## α-cristobalite SiO2(101) terminated by 4.9 non-geminal single silanol groups per nm², reaction O-Fe(iPr-amd)* + HCOOH → O-Fe(O2CH)* + HiPr-amd (co-reactant's ligand exchange; following O-H* + Fe(iPr-amd)2 → O-Fe(iPr-amd)* + HiPr-amd; the grafted Fe is bonded to one O and one OH of the surface; iPr-amd = N,N'-diisopropylacetamidinato), 1.63 nm² supercell
ωB97M-V//r2SCAN+rVV10 results
remark: r2SCAN+rVV10 missed its lab check on barriers; a lower path may exist
energy barrier measured from the adsorbed state: 0.06 eV
transition-state energy relative to the separated reactants: -0.58 eV
reverse barrier from the adsorbed products: 0.65 eV
overall reaction barrier, maximum energy rise from any state to a subsequent state, including product desorption: 1.35 eV